tetragonal Ag1 Hg2 In1 Te4 (I-42m) / r2SCAN+rVV10 / formation energy from the elements: -0.24 eV/atom
tetragonal Bi2 Ni1 O6 (P4$_2$/mnm) / r2SCAN+U / formation energy from the elements: -1.06 eV/atom
monoclinic Ba3 Hf1 O15 Ta4 (Pc) / r2SCAN meta-GGA / formation energy from the elements: -3.36 eV/atom
pseudowollastonite-type strontium metagermanate (C2/c) / r2SCANh / formation energy from the elements: -2.53 eV/atom
La4Sb2Te (I4/mmm) / revTPSS / formation energy from the elements: -1.23 eV/atom
orthorhombic Mo1 Sc2 (Cmcm) / r2SCAN meta-GGA / formation energy from the elements: 0.19 eV/atom
hexagonal Fe3 Zr1 (P6$_3$/mmc) / r2SCAN meta-GGA / formation energy from the elements: -0.13 eV/atom
Sc5AsS5 (C2/m) / r2SCAN meta-GGA / formation energy from the elements: -2.10 eV/atom
orthorhombic Cd3 In3 Sc2 (Pmmm) / r2SCAN meta-GGA / formation energy from the elements: -0.36 eV/atom
monoclinic Ga4 O8 Pb1 (C2/m) / HSE06 hybrid DFT / formation energy from the elements: -1.66 eV/atom
monoclinic Ca$_3$WO$_6$ (tricalcium tungstate) (P2$_1$/c) / HSE06 hybrid DFT / formation energy from the elements: -2.85 eV/atom [expt.: formation enthalpy = -2933 kJ/mol, or -3.0399 eV/atom (298 K)]
tetragonal Cu2 O2 S2 Sr2 Zn1 (I4/mmm) / r2SCAN+rVV10 / formation energy from the elements: -1.69 eV/atom